Computed values

At the HISS level, substitutional germanium (Ge_Ga) with additional hydrogen near the a-Al₂O₃/a-InGa₃Zn₂O₈ heterointerface (distance from interface 1 into the amorphous InGa₃Zn₂O₈: 2.1 Å) (remark: one site in one model; one charge is only metastable; the glass itself may hold the carrier; includes a wider rearrangement of the stack; the same calculation in HSE06 missed its lab check) shows an ε(+2/+1) − E_VBM, a-InGa₃Zn₂O₈ of 4.48 eV.
According to r2SCAN, an O vacancy near the interface of amorphous HfO2 on amorphous InGa3Zn2O8 (6.3 Å into the amorphous InGa3Zn2O8 from interface 2, at a site bonded to 3 Ga + 1 Zn) (remark: one site in one model; the glass itself may hold the carrier; a nearby site is lower; a lower state of another sort isn't counted; a lower structure may be missing; the same calculation in HSE06 missed its lab check) has an ε(+2/0) − E_VBM, a-InGa₃Zn₂O₈ of 1.31 eV.